Formula	Functional	Remark	Electron barrier [eV]	Hole barrier [eV]
film of Zr$_3$Al$_3$C$_5$(0001) [P6$_3$/mmc] on CrCl$_3$(0001) [R$\bar{3}$]	r2SCAN+rVV10 with HSE06 band edges	this method failed a lab check: a barrier's change between two metals on one substrate	1.21	2.70